Computed values

| crystal | space group | system | method | remark | result | expt. |
|---|---|---|---|---|---|---|
| 2H-CuO2Sc | No. 194 | (10-10) biaxial strain, ε = -2.4% | rigid-ion Morse (force field) | without LO-TO splitting | highest-frequency Γ mode without LO–TO splitting 826 cm^-1 | - |
| SnGeS2Se2 | - | sheet | PBEsol | - | theoretical minimum direct band gap 0.438 eV | - |
| MoSe8W3 | No. 187 | - | LDA | - | volume per atom 20 Å³ per atom | - |
| hcp Ag | No. 194 | - | RPBE | without LO-TO splitting | highest-frequency Γ mode without LO–TO splitting 145 cm^-1 | - |
| CdCl2 | - | sheet | PBEsol | - | VBM depth below vacuum 7.9 eV | - |
| Al4AsSb3 | No. 215 | - | revPBE+D3(BJ) | doubtful: it includes the strain energy of another functional's geometry | ΔEf -0.1 eV/atom | - |
| GeSiCSn | Pmn21 | - | r2SCAN | - | average DOS within approximately ±0.2 eV of the Fermi level 0.259 states/eV per atom | - |
| LaPtSi | I41md | - | PBEsol | - | average DOS within approximately ±0.2 eV of the Fermi level 0.662 states/eV per atom | - |
| Co2Pd | No. 164 | (0001) biaxial strain, ε = -3% | PBEsol | - | average DOS within approximately ±0.2 eV of the Fermi level 0.773 states/eV per atom; Fermi velocity averaged over the Fermi surface 4.160 10⁵ m/s; spin polarization near EF -54.35 %; largest on-site spin moment 1.713 μB; elastic strain energy 34.20 meV atom⁻¹; mean in-plane stress σ∥ (positive = tensile) -16.35 GPa | - |
| Ga3PAsSb | Imm2 | - | B3LYP | - | theoretical minimum direct band gap 1.106 eV | - |
| CNTa4 | No. 147 | - | PET-MAD-S 1.6 (machine-learned potential) | - | ΔEf -0.9 eV/atom | - |
| BInSb2 | No. 156 | - | PBE+D3(BJ) | - | average DOS within approximately ±0.2 eV of the Fermi level 0.250 states/eV per atom; Fermi velocity averaged over the Fermi surface 5.050 10⁵ m/s | - |
| C2TaV | No. 187 | uniaxial [0001] strain of +2% | PBE | - | volume per atom 10 Å³ per atom | - |
| AlGaLu2O6 | No. 146 | - | PBEsol | - | crystal density 8.045 g/cm^3; mean nearest-neighbour (NN) spacing 1.979 Å; a 5.234 Å; cell length c 14.16 Å; average distance from the Lu site to its 6 nearest neighbors 2.228 Å | - |
| O7P2Si | No. 176 | (0001) biaxial strain, ε = +1% | PBEsol | - | average electron effective mass 0.54 m0 | - |
| BaO3Ti | No. 221 | in the unit cell of SrTiO3 | TASK | - | theoretical minimum direct band gap 2.765 eV | unstrained BaO3Ti (Pm-3m): band gap 3.41 eV (thermal gap from high-temperature equilibrium conductivity (above 600 C), conductivity minimum vs PO2) |